Compound & Space group & System & Theory & Remark & Result \\
\hline
Co$_4$Pt & I4/m & - & PBEsol & - & room-temperature resistivity 5 μΩ cm \\
Sn$_4$GeTe$_5$ & I4 & mobile electrons & r²SCAN + SOC & The undoped crystal's own electrons and holes change the coefficient by 10 μV/K or more up to 10¹⁹ per cm³ at 600 K and up to 10²⁰ at 900 K, and the second set's often at heavier doping and lower temperature too. Those values, of which some even have their sign reversed, hang on the gap, and on giving electrons and holes the same relaxation time. r2SCAN usually makes a gap too narrow. HSE06 gives these bands a gap of 0.35 eV & thermoelectric power at 600 K and a carrier density of 1e+18 cm⁻³ 8 uV/K; thermoelectric power at 600 K and a carrier density of 1e+19 cm⁻³ -267 uV/K; thermoelectric power at 600 K and a carrier density of 1e+20 cm⁻³ -189 uV/K; thermoelectric power at 600 K and a carrier density of 1e+21 cm⁻³ -108 uV/K \\
Sn$_3$TeSe$_8$ & R$\bar{3}$m & calculated at 300 K & r²SCAN+rVV10 & - & ω at 50% κ$_{ph}$ accumulation (100 nm grains) 44 cm^-1; ω at 90% κ$_{ph}$ accumulation (100 nm grains) 106 cm^-1 \\
defect chalcopyrite mercury gallium telluride & - & calculated at 300 K & r²SCAN+rVV10 & - & upper cut-off frequency enclosing 50% of the integrated spectral thermal conductivity κ(ω) 21 cm^-1; upper cut-off frequency enclosing 90% of the integrated spectral thermal conductivity κ(ω) 54 cm^-1 \\
InGaSeS & P$\bar{3}$m1 & calculated at 300 K & r²SCAN+rVV10 & - & third-order force as a percentage of the second-order force for classical thermal displacements 18; percent 4-phonon contribution to τ⁻¹ of heat-carrying phonons 13; percentage contribution of tunneling to thermal conductivity 0.00 \\
Sc$_3$GeSe$_2$ & Immm & - & r2SCAN & - & ħω_p,a 3.8 eV; Drude plasma frequency along b 4.2 eV; c-axis plasma frequency 3.8 eV \\
rorisite (calcium chlorofluoride) & P4/nmm & - & r2SCAN & - & one-dimensional rms displacement of Ca atoms at 298 K 0.096 Å; one-dimensional rms displacement of Cl atoms at 298 K 0.107 Å; one-dimensional rms displacement of F atoms at 298 K 0.098 Å \\
YPd$_2$Si$_2$ & I4/mmm & - & r2SCAN & - & superconducting pairing gap 0.029 meV; λ$_L$ 42 nm; coherence length in the superconducting state 3700 nm; Sommerfeld constant γ including the electron-phonon factor (1 + λ) 6.7 mJ/(K² mol of formula units); density of states at the Fermi level for both spins 0.41 per eV per atom; ħω_p 5.6 eV \\
Hf$_2$Te & C2/m & calculated at 600 K & r2SCAN & metallic, and in good metals electrons carry most of the heat; by r2SCAN, their part is 6.3 W/(m K) at 300 K; the lattice part leaves out scattering by electrons, so may be too high & lattice thermal conductivity (k$_L$) 1.7 W/(m K); k$_L$ (no isotope scattering) 1.7 W/(m K); lattice thermal conductivity at a crystallite size of 100 nm 1.3 W/(m K); lattice component of thermal diffusivity 0.97 mm²/s; isochoric heat capacity per unit volume 1.71 MJ/(m³ K); heat-capacity-weighted mean anharmonic linewidth relative to frequency (%) 1.6 \\
HoHSe & P$\bar{6}$m2 & - & r2SCAN & signs depend on the cell's orientation & piezo coefficient d22 2.4 pC/N \\
T-yttrium orthotantalate & I4$_1$/a & - & r2SCAN & has imaginary modes & most negative phonon frequency -23 cm^-1; maximum phonon frequency 837 cm^-1 \\
Ga$_7$Se$_{10}$ & R32 & mobile electrons & HSE06 & - & thermoelectric power at 600 K and a carrier density of 1e+18 cm⁻³ -619 uV/K; thermoelectric power at 600 K and a carrier density of 1e+19 cm⁻³ -424 uV/K; thermoelectric power at 600 K and a carrier density of 1e+20 cm⁻³ -250 uV/K; thermoelectric power at 600 K and a carrier density of 1e+21 cm⁻³ -93 uV/K \\